Within transition-state theory on rev-vdW-DF2//r2SCAN+rVV10, the reaction [C4H9S]* + Hf(OtBu)4 → OtBu* + [C4H9S]Hf(OtBu)3 (Hf(OtBu)4 = tetrakis(tert-butoxo)hafnium) at a full inhibitor layer of butanethiol (bound by BuSH → C4H9S* + ½ H2; 6.1 per nm²) on clean (110) surface of tungsten (1.48 nm² supercell, gas pressure 10 Pa) (remark: not checked against measurements; a surface atom is drawn up, over an unknown barrier; an inhibitor lifts off the surface, over an unknown barrier; from a constrained structure, not a true saddle; the final products' energy is unknown; with estimated vibrations) is found to have a log10 of the site-normalized net reaction rate in s⁻¹ at 150 °C, with competing channels neglected of -110.7, a log10 of the site-normalized net reaction rate in s⁻¹ at 250 °C, with competing channels neglected of -91.0 and a log10 of the site-normalized net reaction rate in s⁻¹ at 350 °C, with competing channels neglected of -77.5.
The reaction [C8H18O3P]* + Mo(CO)6 → [C8H18O3P]Mo(CO)5* + CO at a full inhibitor layer of octylphosphonic acid (bound by OctPO3H2 → PC8H18O3* + ½ H2; 5.9 per nm²), less one molecule per cell, on clean (110) surface of molybdenum (1.54 nm² surface unit cell) was studied in rev-vdW-DF2//r2SCAN+rVV10 (remark: not checked against measurements; from a constrained structure, not a true saddle; the reference layer relaxed to a lower form), where its ΔETS (vs. separated reactants) equals 5.70 eV and its surface reaction barrier starting from the adsorbed state equals 6.20 eV.
The reaction MoOF3* + H2 → MoHOF2* + HF on native Mo oxide modelled as amorphous MoO3 at an OH density of 4.1 nm⁻², after the reaction O-H* + MoOF4 → O-MoOF3* + HF (1.46 nm² surface unit cell) was studied in rev-vdW-DF2//r2SCAN+rVV10 (remark: not checked against measurements; from a constrained structure, not a true saddle; one patch of a glass that a learned potential made; the precursor's own reaction is doubtful), where its ΔETS (vs. separated reactants) equals 1.35 eV.
Within transition-state theory on rev-vdW-DF2//r2SCAN+rVV10, H2 adsorbed on a full inhibitor layer of N,N-dimethylaniline (bound by PhNMe2 → C8H10N* + ½ H2; 1.9 per nm²) on bare Ru(0001) (1.57 nm² cell, gas at 10 Pa) (remark: r2SCAN+rVV10 missed its lab check on layers' densities and losses) is found to have a common logarithm of the fraction of sites occupied by the intact molecule at equilibrium at 250 °C, disregarding reactions of -8.7.
Within transition-state theory on r2SCAN+rVV10, the reaction O-[C3H9Si]* + ZnEt2 → O-ZnEt* + [C3H9Si]Et (ZnEt2 = diethylzinc) at a full inhibitor layer of (dimethylamino)trimethylsilane (bound by SiMe3(NMe2) + H* → SiC3H9* + C2H7N; 2.5 per nm²) on amorphous HfO2 with 6.7 OH per nm² (1.19 nm² cell, gas at 10 Pa) (remark: not checked against measurements; one patch of a glass that a learned potential made; with estimated vibrations) is found to have a log10 of the frequency factor for reaction of the adsorbed molecule in s⁻¹ at 250 °C of 11.0 and a log10 of the rate constant from the adsorbed state in s⁻¹ at 250 °C of -9.3.
Within transition-state theory on rev-vdW-DF2//r2SCAN+rVV10, H2 adsorbed on TiN(111), with a full layer of O in the places of the next N, and H on one O in three, carrying the product of O-H* + CoCp2 → O-Co(C5H5)* + CpH (0.93 nm² supercell, gas pressure 10 Pa) (remark: not checked against measurements; the precursor's own reaction is doubtful) is found to have a common logarithm of the fraction of sites occupied by the intact molecule at equilibrium at 250 °C, disregarding reactions of -7.3.
Within transition-state theory on rev-vdW-DF2//r2SCAN+rVV10, the reaction Hf(NMe2)4 → Hf(NMe2)3* + NMe2* (Hf(NMe2)4 = tetrakis(dimethylamido)hafnium) at a full inhibitor layer of aniline (bound by aniline → C6H6N* + ½ H2; 3.9 per nm²) on clean (100) surface of copper (1.01 nm² supercell, gas pressure 10 Pa) (remark: not checked against measurements; a higher saddle may lie on the way; a lower path may exist; an unconfirmed saddle; the inhibitors move aside, over an unknown barrier; the product can fall back, so it assumes a further step that takes 1 s; with estimated vibrations) is found to have a log10 of the site-normalized net reaction rate in s⁻¹ at 150 °C, with competing channels neglected of -34.4, a log10 of the site-normalized net reaction rate in s⁻¹ at 250 °C, with competing channels neglected of -30.1 and a log10 of the site-normalized net reaction rate in s⁻¹ at 350 °C, with competing channels neglected of -28.2.
Within transition-state theory on optB88-vdW//r2SCAN+rVV10, bis(ethylcyclopentadienyl)ruthenium adsorbed on a full inhibitor layer of (dimethylamino)trimethylsilane (bound by SiMe3(NMe2) + H* → SiC3H9* + C2H7N; 2.3 per nm²), less one molecule per cell, on hydroxylated rutile SnO2(110), with 4.7 terminal OH and 4.7 bridging OH per nm² (1.29 nm² cell, gas at 10 Pa) (remark: not checked against measurements; sensitive to the slab's thickness; with estimated vibrations) is found to have a common logarithm of the fraction of sites occupied by the intact molecule at equilibrium at 250 °C, disregarding reactions of -2.5.
Within transition-state theory on optB88-vdW//r2SCAN+rVV10, bis(ethylcyclopentadienyl)ruthenium adsorbed on a full inhibitor layer of octylphosphonic acid (bound by OctPO3H2 + NH2* → PC8H18O3* + NH3; 4.3 per nm²) on a-Si3N4 with 4.3 NH2/nm² and 4.3 NH/nm² (1.16 nm² surface unit cell) (remark: not checked against measurements; one patch of a glass that a learned potential made; the slab has a lower form; with estimated vibrations) is found to have a lg(k_des/s⁻¹), molecular desorption, T = 150 °C of 9.8, a lg(k_des/s⁻¹), molecular desorption, T = 250 °C of 11.4 and a lg(k_des/s⁻¹), molecular desorption, T = 350 °C of 12.5.
Within transition-state theory on optB88-vdW//r2SCAN+rVV10, (1-ethyl-1,4-cyclohexadiene)(ethylbenzene)ruthenium adsorbed on α-cristobalite SiO2(101) surface with a single-silanol density of 4.9 nm⁻² (1.63 nm² supercell, gas pressure 10 Pa) (remark: not checked against measurements) is found to have a common logarithm of the fraction of sites occupied by the intact molecule at equilibrium at 250 °C, disregarding reactions of -4.7.
The reaction RuCpEt(CO)2 → C9H9O2Ru* + H* (by C-H scission; RuCpEt(CO)2 = dicarbonyl(cyclopentadienyl)(ethyl)ruthenium) on clean (0001) surface of cobalt (0.84 nm² supercell, gas pressure 10 Pa) was studied in transition-state theory on optB88-vdW//r2SCAN+rVV10 (remark: r2SCAN+rVV10 missed its lab check on sticking probabilities; assumes that the H is carried off; with estimated vibrations), where its log10 of the site-normalized net reaction rate in s⁻¹ at 150 °C, with competing channels neglected equals 4.2, its log10 of the site-normalized net reaction rate in s⁻¹ at 250 °C, with competing channels neglected equals 4.2, its log10 of the site-normalized net reaction rate in s⁻¹ at 350 °C, with competing channels neglected equals 4.1 and its log10 of the site-normalized net reaction rate in s⁻¹ at 450 °C, with competing channels neglected equals 4.1.
The reaction SiCl4 → SiCl3* + Cl* (opening one of the surface's Si-Ge bonds) on (2×1)-reconstructed Si0.5Ge0.5(100) with each dimer atom capped by one Cl (1.22 nm² supercell, gas pressure 10 Pa) was studied in transition-state theory on r2SCAN+rVV10 (remark: this method missed its lab check on sticking probabilities; one random arrangement of the alloy), where its Arrhenius parameter Ea for the rate constant from the adsorbed state at 250 °C equals 3.13 eV, its log10 of the frequency factor for reaction of the adsorbed molecule in s⁻¹ at 250 °C equals 12.2, its log10 of the rate constant from the adsorbed state in s⁻¹ at 250 °C equals -18.0, its base-10 logarithm of the reverse rate coefficient in s⁻¹ at 250 °C equals -0.9 and its log10 of the site-normalised forward rate (s⁻¹) at 250 °C, reverse step neglected equals -27.7.
The reaction HfCl4 → HfCl3* + Cl* at a full inhibitor layer of butanethiol (bound by BuSH + OH* → C4H9S* + H2O; 5.8 per nm²), less one molecule per cell, on hydroxylated hexagonal La2O3(0001), with 10.0 OH per nm² (1.20 nm² cell, gas at 10 Pa) was studied in transition-state theory on r2SCAN+rVV10 (remark: not checked against measurements; from a constrained structure, not a true saddle; other bonds change too; the inhibitors move aside, over an unknown barrier; the product can fall back, so it assumes a further step that takes 1 s; the slab has a lower form; the surface has many forms, and lower ones may exist; the top may be a constrained point on the way into the layer; with estimated vibrations), where its log10 of the site-normalized net reaction rate in s⁻¹ at 150 °C, with competing channels neglected equals -1.1, its log10 of the site-normalized net reaction rate in s⁻¹ at 250 °C, with competing channels neglected equals -1.5 and its log10 of the site-normalized net reaction rate in s⁻¹ at 350 °C, with competing channels neglected equals -3.0.
Tricarbonyl(2,3-dimethylbutadiene)ruthenium adsorbed on clean c-TaN(100), distorted (1.54 nm² surface unit cell) was studied in r2SCAN+rVV10 (remark: includes a rearrangement of the surface; its electronic state is in doubt; the adsorbed molecule has a nearly broken bond; the ideal slab's distortion is peculiar to this cell), where its shortest distance from the molecule's C to the surface's Ta equals 2.20 Å, its shortest distance from the molecule's O to the surface's Ta equals 2.14 Å, its maximum fractional increase in the molecule's Ru-C bond length upon adsorption equals 47 % and its q_Bader of the adsorbed molecule equals -1.98 e.
Within transition-state theory on optB88-vdW//r2SCAN+rVV10, the reaction O-[C3H9Si]* + Ru(EtCp)2 → O-Ru(EtCp)* + [C3H9Si]EtCp (Ru(EtCp)2 = bis(ethylcyclopentadienyl)ruthenium) at a full inhibitor layer of (dimethylamino)trimethylsilane (bound by SiMe3(NMe2) + H* → SiC3H9* + C2H7N; 2.8 per nm²) on wurtzite CoO(0001) with 5.7 bridging OH per nm² (a model of native cobalt oxide) (1.40 nm² supercell, gas pressure 10 Pa) (remark: not checked against measurements; from a constrained structure, not a true saddle; this method nearly closes the oxide's gap; with estimated vibrations) is found to have a log10 of the rate constant from the adsorbed state in s⁻¹ at 250 °C of -46.4.
The reaction [C4H9O3P]H* + Hf(NMe2)4 → [C4H9O3P]Hf(NMe2)3* + HNMe2 (Hf(NMe2)4 = tetrakis(dimethylamido)hafnium) at a full inhibitor layer of butylphosphonic acid (bound by BuPO3H2 → PC4H10O3* + ½ H2; 4.8 per nm²) on clean (111) surface of platinum (1.67 nm² surface unit cell) was studied in rev-vdW-DF2//r2SCAN+rVV10 (remark: not checked against measurements; a chelated product may be lower), where its reaction energy before product desorption, relative to the separated reactants equals -2.49 eV and its ΔE, separated reactants → separated products equals -1.84 eV.